Calculations on K3CaCr2O8H in C2/m with r2SCAN+U yield a distance to the next valence band of its spin of 0.00 eV. With r2SCAN+U, we obtain for CuCoGaO4 in Imma, #74 a distance to the next valence band of its spin of 0.33 eV.